Computed values

| Formula | Symmetry | System | Functional | Remark | Result |
|---|---|---|---|---|---|
| Ge-Si bond breaking by NH₃(aq) in SiGe modeled as a Ge(SiH₃)(OH)₂-SiH₃ cluster | - | 1 M etchant, +3 explicit H2O, direct reaction, no adduct formed | B3LYP-D4/C-PCM | this method missed its lab check; ωB97M-V's barriers for Ge and SiGe are far above those from measured etch rates | free energy difference at 25 °C between the two points that fix the ωB97M-V barrier (upper minus lower) 136.5 kJ/mol |
| AlI3 adsorbed on Mo(111) | - | - | optB88-vdW//rev-vdW-DF2 | the same calculation in rev-vdW-DF2 missed its lab check | E_ad (negative = bound) -4.56 eV; reaction energy of formation from solid aluminum, gaseous HI and gaseous H₂ -7.52 eV |
| BN | F-43m, no. 216 | (111) ISF, 2% biaxial compressive strain in the plane, periodic repeat of 48 Å | r²SCAN | not checked against measurements; a shift away from the gap comes only from the repetition | calculated narrowing of the energy gap E_g -0.006 eV; valence band maximum relative to that of the perfect crystal 0.033 eV; E_CBM − E_CBM(perfect crystal) 0.039 eV |
| vacuum-separated ZrO₂ (011) slab containing 8 cation planes and constructed from the non-centrosymmetric orthorhombic structure (space group Pca2_1) | - | polar axis ∥ c, double-sided HCl adsorption at 1 per 38 Å² per face | r²SCAN+rVV10 | not checked against measurements; it may have no barrier to the lower form; sensitive to the arrangement of H; only metastable | ΔE_vac (P+ surface minus P− surface) -1.82 eV |
| CH₂CHCHCH₂(ads) → CH₂CHCHCH(ads) + H(ads) on the Ru(10-15) surface | - | - | RPBE//rev-vdW-DF2 | - | forward activation barrier from the adsorbed reactant 1.16 eV; apparent activation energy relative to the gas-phase reactant -0.88 eV |
| gaseous Cu(allyl) | - | name: (allyl)copper | B2GP-PLYP-D3(BJ)//ωB97X-D3(BJ) | not checked against measurements | VIE 7.87 eV; AIE 7.38 eV; electron affinity at the fixed neutral geometry 0.52 eV; EA (adiabatic, to the rearranged anion) 0.58 eV; VDE of the rearranged anion 0.63 eV |
| a Ge vacancy near the interface of pseudomorphic Si0.5Ge0.5 on Si(001) | - | 7.8 Å into the Si0.5Ge0.5 from interface 1, at a site bonded to 2 Ge + 2 Si | HSE06 | one site in one model; a nearby site is lower; a lower state of another sort isn't counted; this method missed its lab check | optical (vertical) defect level for charge 0 → -1, referenced to the valence band edge of Si₀.₅Ge₀.₅ 0.50 eV; E_rel (q: 0 → -1, after the vertical transition) 0.16 eV; optical (vertical) defect level for charge -1 → 0, referenced to the valence band edge of Si₀.₅Ge₀.₅ 0.20 eV; E_rel (q: -1 → 0, after the vertical transition) 0.14 eV; configuration-coordinate difference ΔQ between the 0 and -1 charge states 3.0 amu^½ Å |
| a-HfO₂ (6.7 OH/nm²) | - | reaction O-H* + Hf(NMe2)4 → O-Hf(NMe2)3* + HNMe2 (Hf(NMe2)4 = tetrakis(dimethylamido)hafnium) at a full inhibitor layer of ethanethiol (bound by EtSH + OH* → C2H5S* + H2O; 3.3 per nm²), 1.19 nm² periodic slab, gas held at 10 Pa | transition-state theory on ωB97M-V//r²SCAN+rVV10 | not checked against measurements; from a constrained structure, not a true saddle; one patch of a glass that a learned potential made; with estimated vibrations | k_B T² d ln k/dT for the reaction from the adsorbed state at 250 °C 1.03 eV; decadic logarithm of the rate coefficient in s⁻¹ for reaction out of the adsorbed state at 250 °C 5.6; common logarithm of the rate coefficient for the reverse process (per second) at 250 °C 4.5; decadic logarithm of the reaction probability per incident molecule at 250 °C -11.5 |
| In-Ga-Zn oxide (amorphous, 5:1:6 metal atomic ratio) | - | O atom (bonded to 2 In and 1 Zn; 2.49 Å from the defect) at an O vacancy holding one H (charge +1; as H on metal; the missing O was bonded to 3 In; nearest metals In at 2.1 Å, In at 2.3 Å, In at 2.6 Å, In at 2.9 Å and In at 3.3 Å) | HSE06 on r²SCAN geometries | such values missed their lab check; a learned potential made the glass | C_Q (e²qQ/h) of ¹⁷O -5.24 MHz |
| Pt | Fm-3m, no. 225 | under (111)[-1-12] shear, all other stress components relaxed | r²SCAN | a lower, probably false magnetic state was set aside | d(Pt–Pt) (most elongated Pt–Pt bond, shear strain γ = 0%) 2.786 Å; d(Pt–Pt) (most elongated Pt–Pt bond, shear strain γ = 1.4%) 2.796 Å; d(Pt–Pt) (most elongated Pt–Pt bond, shear strain γ = 3.5%) 2.816 Å |
| GeH₄ on clean NiSi(010) (Pnma setting, b the shortest axis) | - | undissociated, 0.89 molecules/nm² | RPBE | not checked against measurements; partly dissociated, with a bond stretched by over 18%; the thin slab distorts; the surface is metastable, as it has a lower form; at best metastable, as a reacted form is lower in r2SCAN+rVV10 | energy of adsorption, negative when adsorption is favorable -0.11 eV |
| gas-phase dissociative electron attachment e⁻ + Mo(CO)(CNMe) → Mo(CO) + CNMe⁻ (as loosely held pieces) | - | CNMe: methyl isocyanide | ωB97M-V//ωB97X-D3(BJ) | not checked against measurements; a ground state's spin is unsure | thermochemical threshold E_th(0 K) 1.79 eV |